wurtzite AlN [P6_3mc, #186], N vacancy neighboring Zr substituting for Al, charge -1, spin 1/2, about Cs symmetry, nucleus: Al with 3 N at 1.91 to 1.95 Å, 2.75 Å from the atom with the most spin by DD-PBE0 on HSE06 geometries → quadrupole coupling eQVzz/h of ²⁷Al -7.98 MHz, net spin on the atom (in its Voronoi cell) 0.059 electrons